First-principles data

We ran GGA-PBEsol on orthorhombic KCa₂BiO₅ (Immm) and found that its average electron effective mass is 0.58 m0.